Calculated properties

We ran SevenNet-l3i5 (machine-learned potential) on Pt substituting for Rh (9-fold site) in Rh2Al5 in P63/mmc (1 in 8) and found that its substitution energy E_sub is -0.13 eV.
We ran DFT-r2SCAN on a K atom occupying a Ce lattice site in Ni₄MnCe in F4̄3m (1 in 4) (remark: doubtful: it includes the strain energy of another functional's geometry) and found that its substitution energy E_sub is 4.50 eV.
When a Mn atom occupying an Ir lattice site (11-fold site) in Ir₃Si₂ in P3̄m1 (1 in 18) is calculated with BEEF-vdW, the substitution energy E_sub is 0.91 eV.
We ran DFT (LDA) on a Mo atom occupying a Ti lattice site in InRhIrTi in I4̄m2 (1 in 8) (remark: doubtful: it includes the strain energy of another functional's geometry) and found that its substitution energy E_sub is 2.55 eV.